- the gas-phase oxidative addition CuCp + SiH4 → CuH(SiH3)Cp: ωB97X-D3(BJ) q_Hirshfeld(Cu) in the first reactant 0.42 e, length of the silicon–hydrogen bond that reacts in the second reactant 1.48 Å, BO_Mayer(Si–H) of the reacting bond in reactant 2 0.96, Si Hirshfeld charge (reactant 2) 0.29 e